Calculated properties

formula  system  functional  remark  thermodynamic threshold (T = 0 K) [eV]
gas-phase dissociative ionization e⁻ + nPrNH2 → nPr + NH2⁺ + 2 e⁻  parent molecule: propylamine  B2GP-PLYP-D3(BJ)//ωB97X-D3(BJ)  this method's mean absolute error is over its lab check's limit  14.58
gas-phase dissociative ionization e⁻ + nHexNH2 → CH3CH2CH2CH2CH2CH2⁺ (rearranged) + NH2 + 2 e⁻  parent molecule: hexylamine  B2GP-PLYP-D3(BJ)//ωB97X-D3(BJ)  this method's mean absolute error is over its lab check's limit  10.36
gas-phase dissociative ionization e⁻ + Al(EtCp)Me2 → Al(EtCp)Me + CH3⁺ + 2 e⁻  -  ωB97M-V//ωB97X-D3(BJ)  not checked against measurements  13.14
the gas-phase dissociative ionization e⁻ + TiH2F → TiHF + H⁺ + 2 e⁻  -  PBE0-D3(BJ)//ωB97X-D3(BJ)  not checked against measurements  16.18
gas-phase ion-pair formation e⁻ + InMe2(OH2) → InMe(OH2)⁺ + CH3⁻ + e⁻  -  r²SCAN-D4//ωB97X-D3(BJ)  not checked against measurements  7.90
dipolar dissociation (DD) channel e⁻ + Mn(OAc)2 → [OAc]⁻ + [Mn(OAc)]⁺ + e⁻ (gas phase)  -  r²SCAN-D4//ωB97X-D3(BJ)  not checked against measurements  8.70
the gas-phase dissociative ionization e⁻ + SiMe(OH)3 → Si(OH)3 + CH3⁺ + 2 e⁻  -  B2GP-PLYP-D3(BJ)//ωB97X-D3(BJ)  not checked against measurements  13.83
the gas-phase dissociative ionization e⁻ + WF5(SMe) → WF5⁺ + SMe + 2 e⁻  -  r²SCAN-D4//ωB97X-D3(BJ)  not checked against measurements  11.35
gas-phase ion-pair formation e⁻ + Hf(EtCp)(NMe2)2 → Hf(EtCp)(NMe2)⁺ (rearranged) + NMe2⁻ + e⁻  -  B2GP-PLYP-D3(BJ)//ωB97X-D3(BJ)  not checked against measurements  8.68
ionizing collision of an electron with a free GeH(OH) molecule producing Ge(OH) + H⁺ + 2e  -  B2GP-PLYP-D3(BJ)//ωB97X-D3(BJ)  not checked against measurements  16.36
gas-phase dissociative electron attachment e⁻ + GeH2(iBu) → GeH2 + iBu⁻  -  CCSD(T)//ωB97X-D3(BJ)  not checked against measurements  1.98
the gas-phase dissociative ionization e⁻ + 2-C4F8 → CF3CFCF⁺ (rearranged) + CF3 + 2 e⁻  parent molecule: (E)-octafluoro-2-butene  PBE0-D3(BJ)//ωB97X-D3(BJ)  -  11.52